FeSiB (space group C2/m) was studied in DFT-r2SCAN, where its density equals 5.25 g/cm³, its energy above competing phases equals 58 meV/atom, its cohesive energy equals 5.35 eV/atom and its states at Fermi level equals 0.09 per eV per atom.